Simulation summary

We ran DD-PBE0 on HSE06 geometries on Na on Al's site in α-Al2O3 in R-3c (charge +1, spin 3/2, about C3 symmetry, nucleus: Al with 6 O at 1.78 to 2.03 Å, 1.96 Å from the atom with the most spin, mean of 3 alike) (remark: the ground state is unsure; the isotropic part lacks core polarization) and found that its a_iso(²⁷Al) is -5.63 MHz and its ²⁷Al anisotropic hyperfine constant b (A∥ = a + 2b) is 0.34 MHz.

We ran HSE on an Ag(Al) center in AlN (charge +1, spin 3/2, about C3v symmetry, nucleus: Al with 4 N at 1.87 to 1.89 Å, 3.17 Å from the atom with the most spin, mean of 6 alike) (remark: the isotropic part lacks core polarization) and found that its a_iso(²⁷Al) is -5.61 MHz and its ²⁷Al anisotropic hyperfine constant b (A∥ = a + 2b) is 0.42 MHz.